First-principles data

| Formula | System | Method | Remark | Result |
|---|---|---|---|---|
| bare Ru(0001) | reaction [C2H3O2]* + Ru(tmm)(CO)3 → [C2H3O2]Ru(tmm)(CO)2* + CO (Ru(tmm)(CO)3 = tricarbonyl(trimethylenemethane)ruthenium) at a full inhibitor layer of acetic acid (bound by AcOH → C2H3O2* + ½ H2; 7.6 per nm²), less one molecule per cell,, 1.57 nm² cell, gas at 10 Pa | transition-state theory on r2SCAN+rVV10 | not checked against measurements; an unconfirmed saddle; with estimated vibrations | log10(r_net / s⁻¹) per site at 150 °C, competing reactions neglected -24.7; log10(r_net / s⁻¹) per site at 250 °C, competing reactions neglected -20.3; log10(r_net / s⁻¹) per site at 350 °C, competing reactions neglected -17.2 |
| amorphous Al2O3 with 7.2 OH per nm² | reaction O-H* + Mo(MeCp)(CO)2(NO) → O-Mo(CO)2(NO)* + MeCpH (Mo(MeCp)(CO)2(NO) = dicarbonyl(methylcyclopentadienyl)(nitrosyl)molybdenum), 1.11 nm² cell, gas at 10 Pa | transition-state theory on optB88-vdW//r2SCAN+rVV10 | r2SCAN+rVV10 missed its lab check on sticking probabilities; a higher saddle may lie on the way; crowded by its periodic images; one patch of a glass that a learned potential made; the slab has a lower form; with estimated vibrations | log10(r_net / s⁻¹) per site at 150 °C, competing reactions neglected -3.6; log10(r_net / s⁻¹) per site at 250 °C, competing reactions neglected -2.5; log10(r_net / s⁻¹) per site at 350 °C, competing reactions neglected -2.1; log10(r_net / s⁻¹) per site at 450 °C, competing reactions neglected -2.0 |
| OH-terminated amorphous HfO2 (6.7 OH nm⁻²) | reaction [C5H13O2Si]* + Ru(EtCp)2 → EtCp* + [C5H13O2Si]Ru(EtCp)* (Ru(EtCp)2 = bis(ethylcyclopentadienyl)ruthenium) at a full inhibitor layer of trimethoxy(propyl)silane (bound by Si(nPr)(OMe)3 + H* → SiC5H13O2* + CH4O; 2.5 per nm²), in-plane cell area 1.19 nm², pressure of the gas 10 Pa | transition-state theory on optB88-vdW//r2SCAN+rVV10 | not checked against measurements; from a constrained structure, not a true saddle; one patch of a glass that a learned potential made; the final products' energy is unknown; with estimated vibrations | log10(r_net / s⁻¹) per site at 150 °C, competing reactions neglected -51.0; log10(r_net / s⁻¹) per site at 250 °C, competing reactions neglected -41.6; log10(r_net / s⁻¹) per site at 350 °C, competing reactions neglected -35.2 |
| OH-terminated amorphous SiO2 (4.1 OH nm⁻²) | reaction O-[C2H6ClSi]* + Hf(NMe2)4 → O-Hf(NMe2)3* + [C2H6ClSi]NMe2 (Hf(NMe2)4 = tetrakis(dimethylamido)hafnium) at a full inhibitor layer of dichlorodimethylsilane (bound by SiMe2Cl2 + H* → SiC2H6Cl* + HCl; 2.8 per nm²), less one molecule per cell,, in-plane cell area 1.45 nm², pressure of the gas 10 Pa | transition-state theory on optB88-vdW//r2SCAN+rVV10 | not checked against measurements; from a constrained structure, not a true saddle; one patch of a glass that a learned potential made; the slab has a lower form; the true top may be higher; with estimated vibrations | log10(r_net / s⁻¹) per site at 150 °C, competing reactions neglected -4.4; log10(r_net / s⁻¹) per site at 250 °C, competing reactions neglected -4.6; log10(r_net / s⁻¹) per site at 350 °C, competing reactions neglected -4.7 |